First-principles data

| Formula | Space group | Method | Remark | Energy of mixing from TaPtSi and TaPtGe in the Pnma structure [meV/atom] |
|---|---|---|---|---|
| Ta₂Pt₂SiGe | #31 | LAK | doubtful: it includes the strain energy of another functional's geometry | 5.112 |